Computed values

formula  space group  system  theory  remark  result
zircon-type hafnium(IV) silicate  -  S substitutional on O adjacent to a missing O atom, in the lowest form on its migration path  DD-r2SCAN  not checked against measurements  lowest eigenvalue of the elastic dipole tensor in charge state 0 (positive for lattice expansion) 1.1 eV; intermediate eigenvalue of the elastic dipole tensor in charge state 0 (positive for lattice expansion) 6.8 eV; P$_{1}$ in the 0 charge state (elastic dipole principal values ordered P$_{1}$ ≥ P$_{2}$ ≥ P$_{3}$, positive for dilatation of the crystal) 25.6 eV
4H-carborundum  P6$_{3}$mc  Ga substitutional on Si adjacent to a Si-on-C antisite defect, in its lowest form at each charge  r2SCAN meta-GGA  not checked against measurements  lowest eigenvalue of the elastic dipole tensor in charge state 0 (positive for lattice expansion) 18.1 eV; intermediate eigenvalue of the elastic dipole tensor in charge state 0 (positive for lattice expansion) 29.0 eV; P$_{1}$ in the 0 charge state (elastic dipole principal values ordered P$_{1}$ ≥ P$_{2}$ ≥ P$_{3}$, positive for dilatation of the crystal) 30.1 eV
α-Al2O3  R-3c  Ga on Al's site next to a vacancy of O, in its lowest form at each charge  r2SCAN meta-GGA  the supercell may bias an open shell's anisotropy; not checked against measurements  lowest eigenvalue of the elastic dipole tensor in charge state -1, with the Fermi level at the VBM (positive for lattice expansion) 4.1 eV; intermediate principal value of the elastic dipole tensor (positive = expansive) for charge state -1, Fermi level at the VBM 7.1 eV; maximum principal elastic dipole, charge -1, E$_{F}$ − E$_{VBM}$ = 0 (positive for expansion) 18.1 eV
zinc-blende GaAs  F-43m  Na on Ga's site, in its lowest form at each charge  DD-r2SCAN  -  lowest eigenvalue of the elastic dipole tensor in charge state -1, with the Fermi level at the VBM (positive for lattice expansion) 4.3 eV; intermediate principal value of the elastic dipole tensor (positive = expansive) for charge state -1, Fermi level at the VBM 7.0 eV; maximum principal elastic dipole, charge -1, E$_{F}$ − E$_{VBM}$ = 0 (positive for expansion) 7.0 eV
elemental silicon  -  substitutional Pt dopant adjacent to the Li interstitial, in its lowest form at each charge  DD-r2SCAN  the spin is unsure  lowest eigenvalue of the elastic dipole tensor in charge state 0 (positive for lattice expansion) -3.9 eV; intermediate eigenvalue of the elastic dipole tensor in charge state 0 (positive for lattice expansion) 2.2 eV; P$_{1}$ in the 0 charge state (elastic dipole principal values ordered P$_{1}$ ≥ P$_{2}$ ≥ P$_{3}$, positive for dilatation of the crystal) 9.9 eV
gallium mononitride  -  Cd substitutional on Ga adjacent to a Fe substitutional on Ga, in its lowest form at each charge  HSE06 hybrid DFT  not checked against measurements  lowest eigenvalue of the elastic dipole tensor in charge state -1, with the Fermi level at the VBM (positive for lattice expansion) 11.3 eV; intermediate principal value of the elastic dipole tensor (positive = expansive) for charge state -1, Fermi level at the VBM 11.4 eV; maximum principal elastic dipole, charge -1, E$_{F}$ − E$_{VBM}$ = 0 (positive for expansion) 12.6 eV
bixbyite In2O3  Ia-3  Mo on In's site next to N on O's site, in its lowest form at each charge  r2SCAN meta-GGA  not checked against measurements  lowest eigenvalue of the elastic dipole tensor in charge state +2, with the Fermi level at the VBM (positive for lattice expansion) -2.9 eV; intermediate principal value of the elastic dipole tensor (positive = expansive) for charge state +2, Fermi level at the VBM -2.3 eV; maximum principal elastic dipole, charge +2, E$_{F}$ − E$_{VBM}$ = 0 (positive for expansion) 1.2 eV
quartz (silicon(IV) oxide)  P3$_{2}$21  S substitutional on O adjacent to the F interstitial, in its lowest form at each charge  r2SCAN meta-GGA  not checked against measurements  lowest eigenvalue of the elastic dipole tensor in charge state +1, with the Fermi level at the VBM (positive for lattice expansion) 2.8 eV; intermediate principal value of the elastic dipole tensor (positive = expansive) for charge state +1, Fermi level at the VBM 4.9 eV; maximum principal elastic dipole, charge +1, E$_{F}$ − E$_{VBM}$ = 0 (positive for expansion) 10.6 eV